| Formula | System | Functional | Remark | Result |
|---|---|---|---|---|
| methylated amorphous SiO2 as a model for SiOCH, with 2.8 Si–CH3 nm⁻² and 1.4 OH nm⁻² | reaction RuCpEt(CO)2 → Ru(C5H5)Et(CO)* + CO (RuCpEt(CO)2 = dicarbonyl(cyclopentadienyl)(ethyl)ruthenium) at a full inhibitor layer of bis(dimethylamino)dimethylsilane (bound by SiMe2(NMe2)2 + H* → SiC4H12N* + C2H7N; 0.7 per nm²), 1.45 nm² cell, gas at 10 Pa | transition-state theory on optB88-vdW//r²SCAN+rVV10 | not checked against measurements; from a constrained structure, not a true saddle; one patch of a glass that a learned potential made; the slab may have a lower form; with estimated vibrations | log10(r_net / s⁻¹) per site at 150 °C, competing reactions neglected -25.2; log10(r_net / s⁻¹) per site at 250 °C, competing reactions neglected -20.7; log10(r_net / s⁻¹) per site at 350 °C, competing reactions neglected -17.6 |
| amorphous Al2O3 with 7.2 OH per nm² | reaction O-[C4H12NSi]* + Mo(NMe2)4 → O-Mo(NMe2)3* + [C4H12NSi]NMe2 (Mo(NMe2)4 = tetrakis(dimethylamido)molybdenum) at a full inhibitor layer of bis(dimethylamino)dimethylsilane (bound by SiMe2(NMe2)2 + H* → SiC4H12N* + C2H7N; 1.8 per nm²), 1.11 nm² cell, gas at 10 Pa | transition-state theory on optB88-vdW//r²SCAN+rVV10 | not checked against measurements; an unconfirmed saddle; its electronic state is in doubt; one patch of a glass that a learned potential made; the slab has a lower form; with estimated vibrations | log10(r_net / s⁻¹) per site at 150 °C, competing reactions neglected -26.2; log10(r_net / s⁻¹) per site at 250 °C, competing reactions neglected -22.2; log10(r_net / s⁻¹) per site at 350 °C, competing reactions neglected -19.5 |
| bare W(110) | reaction [C5H4N]* + Hf(NMe2)4 → NMe2* + [C5H4N]Hf(NMe2)3* (Hf(NMe2)4 = tetrakis(dimethylamido)hafnium) at a full inhibitor layer of pyridine (bound by pyridine → C5H4N* + ½ H2; 4.7 per nm²), less one molecule per cell,, 1.48 nm² cell, gas at 10 Pa | transition-state theory on r²SCAN+rVV10 | not checked against measurements; from a constrained structure, not a true saddle; the product can fall back, so it assumes a further step that takes 1 s; the true top may be higher; with estimated vibrations | log10(r_net / s⁻¹) per site at 150 °C, competing reactions neglected -8.6; log10(r_net / s⁻¹) per site at 250 °C, competing reactions neglected -10.7; log10(r_net / s⁻¹) per site at 350 °C, competing reactions neglected -12.1 |
| amorphous HfO2 with 6.7 OH/nm² | reaction OH* + toluidine → C7H8N* + H2O (toluidine = p-toluidine), 1.19 nm² cell, gas at 10 Pa | transition-state theory on optB88-vdW//r²SCAN+rVV10 | r2SCAN+rVV10 missed its lab check on sticking probabilities; one patch of a glass that a learned potential made; with estimated vibrations | log10(r_net / s⁻¹) per site at 150 °C, competing reactions neglected -6.4; log10(r_net / s⁻¹) per site at 250 °C, competing reactions neglected -2.6; log10(r_net / s⁻¹) per site at 350 °C, competing reactions neglected -1.8; log10(r_net / s⁻¹) per site at 450 °C, competing reactions neglected -1.3 |
| a-Si3N4 surface bearing 4.3 NH2 groups and 4.3 NH groups per nm² | reaction Ru(tmm)(CO)3 → Ru(tmm)(CO)2* + CO (Ru(tmm)(CO)3 = tricarbonyl(trimethylenemethane)ruthenium) at a full inhibitor layer of butylamine (bound by BuNH2 → C4H11N*; 1.7 per nm²), less one molecule per cell,, 1.16 nm² cell, gas at 10 Pa | transition-state theory on r²SCAN+rVV10 | not checked against measurements; a lower path may exist; an unconfirmed saddle; its edge-sharing tetrahedra may be unusually reactive; one patch of a glass that a learned potential made; other bonds change too; the slab has a lower form; the top may be a constrained point on the way into the layer; with estimated vibrations | log10(r_net / s⁻¹) per site at 150 °C, competing reactions neglected -11.3; log10(r_net / s⁻¹) per site at 250 °C, competing reactions neglected -9.2; log10(r_net / s⁻¹) per site at 350 °C, competing reactions neglected -7.7 |
| Ru(0001) (clean surface) | reaction Ru(EtCp)(dmpd) → C14H19Ru* + H* (by C-H scission; Ru(EtCp)(dmpd) = (2,4-dimethylpentadienyl)(ethylcyclopentadienyl)ruthenium) at a full inhibitor layer of trimethoxy(propyl)silane (bound by Si(nPr)(OMe)3 → SiC6H15O3* + ½ H2; 1.9 per nm²), 1.57 nm² cell, gas at 10 Pa | transition-state theory on optB88-vdW//r²SCAN+rVV10 | not checked against measurements; a product has no bond to the surface, and might desorb; an unconfirmed saddle; assumes that the H is carried off; with estimated vibrations | log10(r_net / s⁻¹) per site at 150 °C, competing reactions neglected -12.2; log10(r_net / s⁻¹) per site at 250 °C, competing reactions neglected -10.1; log10(r_net / s⁻¹) per site at 350 °C, competing reactions neglected -8.6 |
| clean (100) surface of TiN | reaction SiMe2(NMe2)2 → C6H17N2Si* + H* (by C-H scission, on the surface's metal atoms; SiMe2(NMe2)2 = bis(dimethylamino)dimethylsilane), 1.16 nm² cell, gas at 10 Pa | transition-state theory on r²SCAN+rVV10 | this method missed its lab check on sticking probabilities; assumes that the H is carried off; with estimated vibrations | log10(r_net / s⁻¹) per site at 150 °C, competing reactions neglected -7.2; log10(r_net / s⁻¹) per site at 250 °C, competing reactions neglected -6.8; log10(r_net / s⁻¹) per site at 350 °C, competing reactions neglected -6.5; log10(r_net / s⁻¹) per site at 450 °C, competing reactions neglected -6.3 |
| Cu(111) (clean surface) | reaction Zr(NMe2)4 → Zr(NMe2)3* + NMe2* (Zr(NMe2)4 = tetrakis(dimethylamido)zirconium), 0.88 nm² cell, gas at 10 Pa | transition-state theory on optB88-vdW//r²SCAN+rVV10 | r2SCAN+rVV10 missed its lab check on sticking probabilities; crowded by its periodic images; the product can fall back, so it assumes a further step that takes 1 s | log10(r_net / s⁻¹) per site at 150 °C, competing reactions neglected -1.3; log10(r_net / s⁻¹) per site at 250 °C, competing reactions neglected -3.7; log10(r_net / s⁻¹) per site at 350 °C, competing reactions neglected -5.9; log10(r_net / s⁻¹) per site at 450 °C, competing reactions neglected -7.4 |